When a surface Pt atom (bonded to 9 Pt, and to N of the adsorbate; 0.1 Å above the adsorbate-free surface's top heavy atom) beside intact adsorbed NH3 on bare Pt(111) (coverage 0.94 per nm²) is calculated with PBEsol ΔSCF on r2SCAN+rVV10 geometries, the Pt 4f7/2 core-level binding energy relative to E$_{F}$ (calibrated against one experimental peak) is 71.36 eV and the Pt 4f7/2 chemical shift referenced to the substrate's own Pt 4f7/2 line is 0.30 eV.